Q: What does LAK give for LuAlSi (space group Cmcm) (remark: not checked against measurements)?
A: The resistivity–mean free path product for transport along a, constant-λ approximation is 12.4 ×10⁻¹⁶ Ω m², the ρ₀λ product along b (constant mean free path approximation) is 30.4 ×10⁻¹⁶ Ω m², the resistivity–mean free path product for transport along c, constant-λ approximation is 20.6 ×10⁻¹⁶ Ω m² and the direction-averaged ρ₀λ product (constant mean free path approximation) is 18.5 ×10⁻¹⁶ Ω m².

Q: What does LAK give for YPt2Si2 (space group I4/mmm) (remark: not checked against measurements; the lattice has imaginary phonons at 295 K in one or more functionals)?
A: The resistivity–mean free path product for transport along a, constant-λ approximation is 12.7 ×10⁻¹⁶ Ω m², the resistivity–mean free path product for transport along c, constant-λ approximation is 9.13 ×10⁻¹⁶ Ω m² and the direction-averaged ρ₀λ product (constant mean free path approximation) is 11.2 ×10⁻¹⁶ Ω m².